compound & symmetry & functional & result \\
\hline
CdCl$_{2}$·2H$_{2}$O & C2/m & r2SCAN+rVV10 & mean net atomic charge of Cd from Bader analysis 1.32 e; mean net atomic charge of O from Bader analysis -1.23 e; mean net atomic charge of H from Bader analysis 0.62 e; mean net atomic charge of Cl from Bader analysis -0.67 e \\
Ba$_{3}$Y$_{3}$MgSe$_{8}$ & R$\bar{3}$m & r2SCAN+rVV10 & average interband contribution to Im(ε) in the 800–2500 nm range 0.38 \\
HgVCl2 & P-3m1 & r2SCAN+U+rVV10 shifted to the HSE06 gap & n$_{o}$(589 nm) 2.91; index of refraction for c-polarized light (589 nm) 2.14 \\
KCeON & R3m & r2SCAN & 2p orbital population per O atom (occupied states) 4.8; O 2p-band center vs. VBM (occupied states) -2.42 eV; 2p orbital population per N atom (occupied states) 3.9; N 2p-band center vs. VBM (occupied states) -0.69 eV \\
Sn$_{5}$Te$_{7}$ & P$\bar{3}$m1 & r2SCAN+rVV10 & D(E$_{F}$) 0.48 per eV per atom \\
ScHfCoCu & F-43m & r2SCAN & saturation magnetic polarisation J$_{s}$ 0.089 T; DOS spin polarization at E$_{F}$ 10 % \\
CuAu$_{5}$Zn$_{8}$ & I$\bar{4}$ & r2SCAN & spectral width of the indefinite-permittivity range 0.00 eV; average interband contribution to Im(ε) in the 800–2500 nm range 73 \\
CaScPt & Pnma & r2SCAN & second-order elastic constant C$_{44}$ 28.9 GPa; second-order elastic constant C$_{55}$ 20.0 GPa; second-order elastic constant C$_{66}$ 24.3 GPa \\
La$_{5}$Te$_{4}$S & I4/mmm & r2SCAN+rVV10 & E$_{f}$ -1.92 eV atom⁻¹ \\
CrPd$_{4}$Au & C2/m & r2SCAN & bulk modulus B$_{0}$ 167 GPa \\
MnP4O12 & P21 & r2SCAN+U & second-order elastic constant C$_{46}$ -3.5 GPa \\
Ca2AgCuF8 & P-1 & r2SCAN+U & mean net atomic charge of Ag from Bader analysis 1.27 e; mean net atomic charge of Ca from Bader analysis 1.71 e; mean net atomic charge of Cu from Bader analysis 1.42 e; mean net atomic charge of F from Bader analysis -0.76 e \\
CsOsHBr$_{6}$ & P$\bar{1}$ & r2SCAN+rVV10 & hull distance 36 meV per atom; cohesive energy per atom 2.94 eV atom⁻¹; ρ$_{calc}$ 5.18 g/cm^3; formation energy per atom including spin-orbit coupling -0.657 eV atom⁻¹ \\
C$_{10}$H$_{12}$N$_{4}$O$_{2}$SZn & P$\bar{1}$ & HSE06 & calculated direct band gap 2.93 eV; calculated E$_{gap}$ with SO coupling 2.88 eV \\
Ca$_{2}$InGa$_{6}$ & P$\bar{3}$m1 & r2SCAN & shortest Ga–Ga distance 2.63 Å; distance between the nearest indium and gallium atoms 2.82 Å; distance between the nearest calcium and gallium atoms 3.25 Å \\
YPt7Sb2P2 & I4/mmm & r2SCAN & Y 4d PDOS at E$_{F}$ (states/eV/Y atom) 0.10; Pt 5d PDOS at E$_{F}$ (states/eV/Pt atom) 0.19; Sb 5s PDOS at E$_{F}$ (states/eV/Sb atom) 0.060; Sb 5p PDOS at E$_{F}$ (states/eV/Sb atom) 0.42; P 3p PDOS at E$_{F}$ (states/eV/P atom) 0.34 \\